First-principles data

At the DFT-r2SCAN level, Cl substituting for Al at the coincidence interface of Al3Sc(111) with N-terminated wurtzite AlN(000-1) (one solute atom per 1.16 nm², matched at 4:13 surface cells, rotated by 13.9°, AlN strained by 3.2% and 3.2%) (remark: not checked against measurements; an idealized interface, with no sites tried inside the AlN; the conductor would break within itself first; the fracture surfaces are metastable; includes a transfer of charge that parted faces wouldn't have) shows a bulk-to-surface segregation energy (substitutional in Al₃Sc to the AlN fracture face, negative when the surface is preferred) of -2.58 eV.
According to DFT-r2SCAN, Ti_Al substitutional defect at the coincidence-site interface of Al₃Sc(111) and TiN(111), the latter N-terminated (one solute atom per 0.87 nm², matched at 1:4 surface cells, rotated by 0°, TiN strained by -3.4% and -3.4%) (remark: not checked against measurements; an idealized interface, with no sites tried inside the TiN; the conductor would break within itself first) has a surface segregation energy of a substitutional solute from bulk Al₃Sc onto the Al₃Sc fracture surface (< 0 when bound) of 0.03 eV.